Crystal & Space group & Functional & Result \\
\hline
Rb$_{2}$CeNpN$_{4}$ & P2/m & DFT-r2SCAN & mean Bader charge (Rb) 0.77 e; mean Bader charge (Ce) 2.02 e; mean Bader charge (Np) 2.30 e; mean Bader charge (N) -1.46 e \\
Fe$_{4}$Ti$_{2}$O$_{9}$ & P$\bar{1}$ & r2SCAN+U & bulk over shear modulus 2.68; longitudinal sound speed 7.66 km/s; transverse sound speed 3.82 km/s; mean sound speed 4.29 km/s; Debye temperature 584 K; minimum lattice thermal conductivity 1.8 W/(m K) \\
Li$_{4}$CuTaO$_{6}$ & C2 & r2SCAN shifted to the HSE06 gap & onset of direct absorption at 1 per μm 2.98 eV; computed onset above band gap 0.04 eV; onset of direct absorption at 10 per μm 3.06 eV; direct absorption at 589 nm 0.00 per μm; efficiency of an ideal solar cell 0.5 μm thick by direct absorption 4.4 % \\
Zr$_{3}$SnP & Cmcm & DFT-r2SCAN & electrons per atom (filled shells, P 3p) 3.6; band centre from the Fermi level (filled shells, P 3p) -4.06 eV \\